{"compound": "bare AlN(10-10)", "system": "surface Al atom (bonded to 3 N, and to C of the adsorbate; 0.2 Å above the adsorbate-free surface's top heavy atom) beside reacted SiMe4 (split into C3H9Si (on Al and N) and CH3 (on Al)), coverage 1.08 per nm²", "method": "r2SCAN on r2SCAN+rVV10 geometries", "remark": "other products may be lower", "Bader effective charge of aluminum in the ground state [e]": 2.37, "Al Bader charge (core-hole state, incl. hole charge) [e]": 2.55}
{"compound": "the reaction CO* → C* + O* on Mo(110)", "method": "rev-vdW-DF2", "dTS(C-O), breaking bond [Å]": 1.88, "imaginary frequency of the transition state (magnitude, rigid slab) [cm⁻¹]": 526, "net atomic Bader charges summed over the adsorbate in the transition state [e]": -1.66, "E_ZPE(TS) − E_ZPE(IS) [eV]": -0.05}